Calculated properties

According to harmonic transition-state theory on r²SCAN+rVV10//rev-vdW-DF2, the reaction EtCpH* → (EtCp)* + H* on Rh(100) (EtCpH: 1-ethylcyclopentadiene) (remark: the same calculation in rev-vdW-DF2 missed its lab check on barriers) has a log10 of the rate constant of the forward reaction in s⁻¹ at 200 °C of 13.0, a log10 of the rate constant of the forward reaction in s⁻¹ at 300 °C of 13.1, a log10 of the rate constant of the forward reaction in s⁻¹ at 400 °C of 13.1, a log10 of the reverse rate constant in s⁻¹ at 300 °C, per site at unit coverages of 3.8 and a log10 of the reactive sticking coefficient at 300 °C of 0.0.
According to harmonic transition-state theory on RPBE//rev-vdW-DF2, the reaction Ir(EtCp)(chd)* + O* → Ir(cyclo[C(CH2CH2)CHCHCHCH])(chd)* + OH* on Ir(100) (chd: 1,3-cyclohexadiene) (remark: an adsorbed state has a lower form, perhaps behind a barrier) has a lg(k$_{f}$/s⁻¹) at 200 °C, site-normalised, unit coverages of -4.7, a lg(k$_{f}$/s⁻¹) at 300 °C, site-normalised, unit coverages of -1.7 and a lg(k$_{f}$/s⁻¹) at 400 °C, site-normalised, unit coverages of 0.4.
At the harmonic transition-state theory on r²SCAN+rVV10//rev-vdW-DF2 level, the reaction NH3* + O* → NH2* + OH* on Ru(10-15) precovered with 8.9 O per nm² (1.35 nm² cell) (remark: the same calculation in rev-vdW-DF2 missed its lab check on clean surfaces' barriers; the layer rearranges into a higher form than its reference, and a lower one may exist; the search may have missed a lower arrangement of the layer) shows a lg(k$_{f}$/s⁻¹) at 200 °C, site-normalised, unit coverages of 0.5, a lg(k$_{f}$/s⁻¹) at 300 °C, site-normalised, unit coverages of 2.7 and a lg(k$_{f}$/s⁻¹) at 400 °C, site-normalised, unit coverages of 4.2.